First-principles data

amorphous InGaZnO4, O vacancy (charge +1; the missing O was bonded to 1 In, 1 Ga and 2 Zn; nearest metals Ga at 1.9 Å, Zn at 2.3 Å, In at 2.4 Å, Zn at 2.4 Å and In at 3.6 Å) by DFT-HSE06 (remark: not checked against measurements; a learned potential made the glass; it may ionize in a larger cell) => Eq − ½(E_(q−1) + E_(q+1)) (> 0: charge state q never stable) 0.30 eV